Computed values

formula	system	method	remark	number of free electrons per dopant
cubic ZnS (F-43m) with Br on 1.56% of the S sites (4.0×10²⁰ cm⁻³)	periodic array of neutral dopants, at the undoped r2SCAN lattice, no spin-orbit coupling	TASK on r2SCAN geometries	not checked against measurements	1
F-doped MgZnO2 (Pmc2₁) with 1.56% of the O sites replaced by F (6.6×10²⁰ cm⁻³)	ordered alloy, periodic array of neutral dopants, site beside 2 Mg and 2 Zn, at the undoped r2SCAN lattice, site symmetry m, no spin-orbit coupling	TASK on r2SCAN geometries	not checked against measurements; another form is close in energy, and other methods may prefer it	1
α-Ga2O3:F (R-3c) with F_O on 2.08% of O sites, 1.3×10²¹ cm⁻³	periodic charge-neutral doping, pristine r2SCAN lattice constants, SOC not included	TASK on r2SCAN geometries	not checked against measurements	1
O-doped cubic BN (F-43m) with 6.25% of the N sites substituted (5.3×10²¹ cm⁻³)	periodic charge-neutral doping, pristine r2SCAN lattice constants, SOC not included	TASK on r2SCAN geometries	not checked against measurements	1